DFT results

When Cs2GeBrI5 in #107 (in the Cs2SnBrI5 lattice) is calculated with LDA, the nearest-neighbor distance averaged over all atoms is 2.959 Å and the avg. NN distance at the Ge site (6 neighbors) is 2.709 Å.

When TaNbS3Se in P3m1 (-0.8% biaxial strain in the (0001) plane) is calculated with PBE+D3(BJ), the calculated E_gap is 0.00 eV.

In experiments on unstrained TiO2 (brookite, Pbca), the band gap is 3.2 eV (direct). When brookite (TiO2) ((001) plane strained biaxially by +2.4%, remaining dimensions unchanged) is calculated with HSE06, the calculated smallest direct gap is 3.755 eV.

When ZrHf2C3 in #63 (biaxial ε_∥ = -1.6%, (001) plane) is calculated with PET-OMat-S (machine-learned potential), the strain energy is 11.47 meV atom⁻¹ and the average in-plane normal stress (+ tensile, − compressive) is -9.340 GPa.

When NbTaLiNaO6 in #5 (biaxial ε_∥ = -2%, (100) plane) is calculated with PBE, the first-shell Na bond distance (max.) is 2.480 Å and the ε_zz (z normal to the (100) plane) is 0.932 %.

When cubic AlAs (biaxial ε_∥ = -0.75%, (001) plane) is calculated with GFN1-xTB (tight binding), the strain energy is 0.577 meV atom⁻¹ and the average in-plane normal stress (+ tensile, − compressive) is -0.597 GPa.

We ran PBEsol on Hf3N2O3 in #63 and found that its volume is 13.8 A^3/atom.

We ran r²SCAN+rVV10 on MnCd2S3 in I-4m2 (on the lattice of MnHg2S3) and found that its magnetic moment is 0.00 μ_B/atom.